LiHF2 (P4/mmm) | GGA-PBE | formation energy: -0.62 eV/atom; vs observed: LiHF2 (R-3m): formation enthalpy = -225.22 kcal/mol (298 K)